At the hybrid DFT (HSE06) level, AuCaPSr in Cm, #8 shows an average distance from Sr to its 6 nearest neighbors of 3.138 Å and an average distance from Ca to its 6 nearest neighbors of 3.119 Å.

At the hybrid DFT (HSE06) level, Ba₃CaO₆Sr₂ in C2, #5 shows an average distance from Sr to its 6 nearest neighbors of 2.616 Å and an average distance from Ba to its 6 nearest neighbors of 2.715 Å.